Simulation summary

Compound, System, Theory, Remark, Zn 2p3/2 BE shift from the substrate signal [eV]
bare amorphous InGaZnO4, "surface Zn atom (bonded to 3 O, and to O of the adsorbate; 1.8 Å below the adsorbate-free surface's top heavy atom) beside intact adsorbed dicobalt hexacarbonyl tert-butylacetylene, coverage 0.86 per nm²", HSE06 ΔSCF on r²SCAN+rVV10 geometries, "its lab check passed, but had no case like this; one small patch, and a learned potential made the glass", 0.63
unfunctionalized (10-10) face of ZnO in the wurtzite structure, "surface Zn atom (bonded to 3 O; 1.0 Å below the adsorbate-free surface's top heavy atom) beside the adsorbed product of the step Hf(NEtMe)4 → Hf(NEtMe)3* + NEtMe*, adsorbate coverage of 0.75 per nm²", PBEsol ΔSCF on r²SCAN+rVV10 geometries, "its lab check passed, but had no case like this; the product may have lower forms", 0.63